DFT results

amorphous Al₂O₃ surface with an OH density of 7.2 nm⁻², reaction [C8H17S]* + Mo(CO)6 → [C8H17S]Mo(CO)5* + CO at a full inhibitor layer of 1-octanethiol (bound by OctSH + OH* → C8H17S* + H2O; 4.5 per nm²), less one molecule per cell,, 1.11 nm² cell, gas at 10 Pa; transition-state theory on rev-vdW-DF2//r2SCAN+rVV10 (remark: not checked against measurements; an unconfirmed saddle; one patch of a glass that a learned potential made; the slab has a lower form; with estimated vibrations); Arrhenius activation energy of the reaction from the adsorbed state at 250 °C: 2.67 eV; common logarithm of the forward reaction rate coefficient (per second, from the adsorbed state) at 250 °C: -13.5; log10 of the backward rate constant (s⁻¹) at 250 °C: 0.7; log10 γ (γ = reaction probability per collision) at 250 °C: -27.2
a regular Si-O bond near the interface of Si4O5N2 on Si(001), 0.7 Å into the Si from interface 1, total charge 0, reaction: Si-O + H2 → Si-H + H-O; HISS (remark: one path at one site in one model; not checked against measurements); EIS relative to neutral site + H₂(g): 0.48 eV; energy of the transition state with respect to the neutral site plus free H₂: 1.73 eV; final-state energy relative to the isolated neutral site and gas-phase H₂: 0.20 eV